First-principles data

formula & system & theory & remark & result \\
\hline
non-crystalline In–Ga–Zn oxide with [In]:[Ga]:[Zn] = 2:3:1 & O atom (bonded to 2 In, 1 Ga and 1 Zn; 3.40 Å from the defect) at an O vacancy (charge 0; the missing O was bonded to 2 In and 2 Ga; nearest metals Ga at 1.6 Å, In at 1.8 Å, In at 2.5 Å, Ga at 2.8 Å and Zn at 2.9 Å) & LAK on r2SCAN geometries & such values missed their lab check; a learned potential made the glass & quadrupole coupling C_Q of ¹⁷O 1.68 MHz \\
non-crystalline In–Ga–Zn oxide with [In]:[Ga]:[Zn] = 1:3:6 & O atom (bonded to 1 Ga and 2 Zn; 3.29 Å from the defect) at an O vacancy holding two H (charge +2; as one H on metal and a hydroxyl; the missing O was bonded to 1 Ga and 3 Zn; nearest metals Ga at 1.6 Å, Zn at 2.1 Å, Zn at 2.1 Å, Zn at 2.6 Å and In at 3.4 Å) & HSE06 on r2SCAN geometries & such values missed their lab check; a learned potential made the glass & quadrupole coupling C_Q of ¹⁷O 5.24 MHz \\
amorphous Ga-Zn oxide (Ga:Zn = 1:1) & O atom (bonded to 2 Ga and 1 Zn at 1.81 to 1.95 Å) (the higher in coupling of 2 such), defect-free, quenched sample 4 & r2SCAN with semicore states & such values missed their lab check; a learned potential made the glass & quadrupole coupling C_Q of ¹⁷O 5.22 MHz \\
non-crystalline In–Ga–Zn oxide with [In]:[Ga]:[Zn] = 5:1:6 & O atom (bonded to 2 In and 2 Zn; 2.97 Å from the defect) at an O vacancy holding one H (charge -1; as H on metal; the missing O was bonded to 1 In and 2 Zn; nearest metals Zn at 1.9 Å, Zn at 2.0 Å, In at 2.4 Å, In at 2.7 Å and Zn at 2.8 Å) & HSE06 on r2SCAN geometries & such values missed their lab check; a learned potential made the glass; metals trap two of the electrons, and in HSE06 such forms are almost never as stable as charge +1; the sign means little, as η is near 1 & quadrupole coupling C_Q of ¹⁷O 2.90 MHz \\
non-crystalline In–Ga–Zn oxide with [In]:[Ga]:[Zn] = 3:2:1 & O atom (bonded to 2 In and 1 Ga; 3.18 Å from the defect) at an O vacancy holding one H (charge +1; as H on metal; the missing O was bonded to 4 In; nearest metals In at 2.0 Å, In at 2.2 Å, In at 2.2 Å, In at 2.3 Å and Ga at 3.3 Å) & HSE06 on r2SCAN geometries & such values missed their lab check; a learned potential made the glass & quadrupole coupling C_Q of ¹⁷O 5.14 MHz \\
non-crystalline In–Ga–Zn oxide with [In]:[Ga]:[Zn] = 2:1:2 & O atom (bonded to 3 In and 1 Zn; 3.87 Å from the defect) at an O vacancy holding one H (charge -1; as H on metal; the missing O was bonded to 3 In and 1 Zn; nearest metals In at 1.8 Å, In at 2.2 Å, Zn at 2.2 Å, In at 2.3 Å and Zn at 3.7 Å) & LAK on r2SCAN geometries & such values missed their lab check; a learned potential made the glass; it may ionize in a larger cell; metals trap two of the electrons, and in HSE06 such forms are almost never as stable as charge +1; the sign means little, as η is near 1 & quadrupole coupling C_Q of ¹⁷O -1.92 MHz \\
non-crystalline In-Zn oxide of metal composition In:Zn = 1:2 & O atom (bonded to 2 In and 2 Zn; 2.47 Å from the defect) at an O vacancy holding one H (charge -1; as H on metal; the missing O was bonded to 2 In and 2 Zn; nearest metals Zn at 1.9 Å, In at 2.1 Å, Zn at 2.4 Å, In at 2.5 Å and Zn at 2.9 Å) & r2SCAN & such values missed their lab check; a learned potential made the glass; it may ionize in a larger cell; metals trap two of the electrons, and in HSE06 such forms are almost never as stable as charge +1; includes a lasting rearrangement of the glass & quadrupole coupling C_Q of ¹⁷O -1.37 MHz; field-gradient asymmetry η 0.76 \\
a-InGaZnO$_{4}$ (cooling rate 270 K/ps) & O atom (bonded to 1 In, 1 Ga and 2 Zn; 3.79 Å from the defect) at interstitial H (charge -1; as a hydroxyl; nearest metals In at 2.4 Å, In at 2.6 Å, Zn at 2.6 Å, Zn at 2.8 Å and Ga at 2.9 Å) & LAK on r2SCAN geometries & such values missed their lab check; a learned potential made the glass; it may ionize in a larger cell; metals trap two of the electrons, and in HSE06 such forms are almost never as stable as charge +1; includes a lasting rearrangement of the glass & quadrupole coupling C_Q of ¹⁷O 3.17 MHz \\
non-crystalline In-Zn oxide of metal composition In:Zn = 2:1 & O atom (neighbours Zn at 1.94 Å (which has 4 O), Zn at 1.98 Å (4 O), In at 2.04 Å (5 O); 3.44 Å from the defect) at interstitial H (charge -1; as H on metal; nearest metals Zn at 1.7 Å, In at 1.9 Å, Zn at 2.8 Å, Zn at 3.0 Å and Zn at 3.4 Å) & r2SCAN & such values missed their lab check; a learned potential made the glass; usually not the lowest form at this charge; includes a lasting rearrangement of the glass & quadrupole coupling C_Q of ¹⁷O 4.76 MHz; field-gradient asymmetry η 0.74 \\
non-crystalline In-Ga oxide of metal composition In:Ga = 2:1 & O atom (bonded to 2 In and 2 Ga; to 3 In and 2 Ga without the defect; 3.24 Å from the defect) at an O vacancy holding two H (charge 0; as two H on metals; the missing O was bonded to 2 In and 2 Ga; nearest metals Ga at 2.0 Å, Ga at 2.0 Å, In at 2.6 Å, In at 2.6 Å and Ga at 3.5 Å) & HSE06 on r2SCAN geometries & such values missed their lab check; a learned potential made the glass; the sign means little, as η is near 1 & quadrupole coupling C_Q of ¹⁷O 2.74 MHz \\
amorphous In-Ga-Zn oxide (In:Ga:Zn = 3:1:1) & O atom (bonded to 3 In and 1 Zn at 2.07 to 2.32 Å), defect-free, quenched sample 7 & r2SCAN with semicore states & such values missed their lab check; a learned potential made the glass & quadrupole coupling C_Q of ¹⁷O 2.39 MHz \\
amorphous In-Zn oxide (In:Zn = 5:1) & O atom (bonded to 1 In and 3 Zn; 3.18 Å from the defect) at an O vacancy (charge 0; the missing O was bonded to 2 In and 1 Zn; nearest metals Zn at 1.7 Å, In at 2.1 Å, In at 2.5 Å, Zn at 2.7 Å and In at 3.0 Å) & r2SCAN & such values missed their lab check; a learned potential made the glass; it may ionize in a larger cell & quadrupole coupling C_Q of ¹⁷O 1.15 MHz; field-gradient asymmetry η 0.84 \\